Formula & Case & Theory & Remark & ²H quadrupole coupling C_Q (eQV_zz/h) [MHz] & Electric field gradient asymmetry parameter \\
\hline
amorphous In-Zn oxide (In:Zn = 5:1) & H atom (neighbours In at 1.83 Å (which has 4 O), Zn at 2.16 Å (4 O); nearest O at 2.63 and 2.78 Å) at an O vacancy holding two H (charge 0; as two H on metals; the missing O was bonded to 3 In; nearest metals In at 2.0 Å, In at 2.1 Å, In at 2.2 Å, In at 3.3 Å and Zn at 3.3 Å) & LAK on r2SCAN geometries & such values missed their lab check, which had only other elements; a learned potential made the glass & 0.047 & 0.18 \\